DFT results

Task: estimate the AM05 result for K2H2Te (C2/c).
Answer: bulk modulus B 13 GPa

Task: estimate the DFT (PBEsol) result for ScAlO3 (R-3).
Answer: bulk modulus B 165 GPa
Experiment gives ScAlO3 (orthorhombic perovskite, Pnma) a bulk modulus of 232 GPa (298 K).

Task: estimate the DFT (PBEsol) result for ScRhH6 (scandium rhodium hydride) (R-3m, No. 166).
Answer: bulk modulus B 94 GPa

Q: What does r2SCAN meta-GGA give for the Ti-Ta-Fe-Co compound TiTaFeCo (F-43m, No. 216)?
A: The bulk modulus B is 185 GPa.

Q: What does r2SCAN meta-GGA give for the Pd-Cu-Ag compound PdCu2Ag (P4/mmm, No. 123)?
A: The bulk modulus B is 151 GPa.

Q: What does PET-OMat-S (machine-learned potential) give for CoAu5 (C2/m)?
A: The bulk modulus B is 134 GPa.

Q: What does PET-OMat-S (machine-learned potential) give for the K-Al compound K2Al3 (I4/mmm, No. 139)?
A: The bulk modulus B is 23 GPa.

Task: estimate the r2SCAN meta-GGA result for MnCo2Pd9 (P4/mmm) (on the lattice of MnCo2Ni9).
Answer: bulk modulus B 639 GPa

Task: estimate the DFT (PBEsol) result for Fe4Co5 (I4/mmm).
Answer: bulk modulus B 222 GPa

Task: estimate the DFT (PBEsol) result for BaZrO3 (barium zirconium oxide) (Pm-3m, No. 221) (at the lattice parameters of BaNpO3).
Answer: bulk modulus B 87 GPa

Q: What does PET-MAD-S 1.6+D3(BJ) (machine-learned potential) give for Mg5Cd2S4Se3 (R3m, No. 160)?
A: The bulk modulus B is 55 GPa.

Q: What does r2SCAN meta-GGA give for LaLuN2 (lanthanum lutetium nitride) (P4/mmm, No. 123)?
A: The bulk modulus B is 150 GPa.